At the HSE06 on r²SCAN+rVV10 geometries level, perovskite SrTiO$_3$ with 1 Ti substituting for Sr and 1 Sr vacancy per 4 formula units (lowest arrangement found, stress-free) (remark: not checked against measurements) shows an energy relative to 0.5 perovskite SrTiO3 + 0.75 rutile TiO2 of 331.5 meV per formula unit.